Calculated properties

formula, space group, case, method, a-axis lattice constant [Å], lattice parameter c [Å], average distance from the impurity site to the 8 nearest atoms [Å], relative change in volume per atom [%]
Ti3Ni4, R-3, "Pt-on-Ni substitution (PtNi) (8-fold site), 1 in 16", r2SCAN meta-GGA, 11.22, 5.037, 2.583, 1.704